With PBEsol on HSE06 geometries, we obtain for a B_Si-Si_N pair in β-silicon nitride (charge +1, spin 1/2, on the N site with 3 Si at a mean 1.73 Å, about C1 symmetry, nucleus: B with 3 N at 1.51 to 1.55 Å and 1 Si at 2.17 Å, part of the defect, 2.17 Å from the atom with the most spin) an a_iso(¹¹B) of 0.83 MHz, a dipolar hyperfine coupling T of ¹¹B (A∥ = a_iso + 2T) of 9.28 MHz, a nuclear quadrupole coupling constant of ¹¹B of 1.52 MHz and a ∫(ρ↑ − ρ↓) dV over the atom's Voronoi cell of 0.131 electrons.